Computed values

| Compound | System | Theory | Remark | Initial-state Ga 1s core-level binding energy shift relative to the Ga average in the defect-free film [eV] | Initial-state gallium 1s core-electron binding energy minus that of the same atom without the defect [eV] |
|---|---|---|---|---|---|
| a-GaZnO (Ga:Zn = 5:1) | Ga atom (bonded to 5 O; 3.83 Å from the defect) at interstitial H (charge +1; as a hydroxyl; nearest metals Ga at 2.3 Å, Ga at 2.5 Å, Zn at 2.6 Å, Ga at 2.6 Å and Zn at 3.1 Å) | r²SCAN | not checked against measurements; a learned potential made the glass; without the cell's charged background, about 0.2 eV higher per unit of positive charge; with the core hole its sign may differ | 0.07 | -0.01 |
| a-InGaO (In:Ga = 1:5) | Ga atom (bonded to 4 O; 3.39 Å from the defect) at interstitial H (charge -1; as a hydroxyl; nearest metals Ga at 2.5 Å, Ga at 2.6 Å, Ga at 2.8 Å, Ga at 3.0 Å and Ga at 3.2 Å) | r²SCAN | not checked against measurements; a learned potential made the glass; metals trap two of the electrons, and in HSE06 such forms are almost never as stable as charge +1; includes a lasting rearrangement of the glass; without the cell's charged background, about 0.2 eV higher per unit of positive charge; with the core hole its sign may differ | 0.14 | -0.02 |